First-principles data

hydroxylated (101) surface of α-cristobalite SiO2, 4.9 OH nm⁻², all single silanols, reaction O-AlMeCl* + O3 → O-AlCl(CH2-OOOH)* (oxidant's insertion; following O-H* + AlMe2Cl → O-AlMeCl* + CH4; the grafted Al is bonded to one O and one OH of the surface), surface cell area 1.63 nm²
functional: transition-state theory on rev-vdW-DF2//r2SCAN+rVV10
remark: not checked against measurements; one determinant describes ozone poorly; the saddle may be that of another motion
log10 of the number of barrier crossings per second per free site from the gas at 1 Torr, 100 °C: -3.8
log10 of the number of barrier crossings per second per free site from the gas at 1 Torr, 200 °C: -2.6
log10 of the number of barrier crossings per second per free site from the gas at 1 Torr, 300 °C: -1.7
log10 of the number of barrier crossings per second per free site from the gas at 1 Torr, 400 °C: -1.1
log₁₀ of the first-order rate constant for reaction from the adsorbed state, in s⁻¹, at 100 °C: 2.8
log₁₀ of the first-order rate constant for reaction from the adsorbed state, in s⁻¹, at 200 °C: 4.8